Calculated properties

## KAuS5 (Ibam), +1.2% shear strain between [010] and [001]
GGA-PBEsol results
remark: doubtful: the differences between the cells may be largely numerical noise or rounding
directionally averaged hole effective mass (harmonic mean): 1.654 mₑ

## anti-Ruddlesden–Popper Ca4Bi2O
GGA-PBE results
remark: doubtful
direction-averaged optical dielectric constant: 11.41
zero-frequency electronic refractive index (directional average): 3.378

## LuAgSeTe (R3m)
PBE+D3(BJ) results
formation energy from the elements: -0.96 eV per atom

## InGaSTe (Pmn21)
GGA-PBEsol results
mean atomic volume: 25.1 A^3/atom